Computed values

## L11 PtCu (No. 166)
r²SCAN results
remark: without LO-TO splitting
top zone-centre optical mode: 238 cm^-1

## Ti$_8$Fe$_3$Ni (No. 89), at the lattice parameters of Zr$_8$Fe$_3$Ni
PET-OMat-S (machine-learned potential) results
remark: without LO-TO splitting
top zone-centre optical mode: 246 cm^-1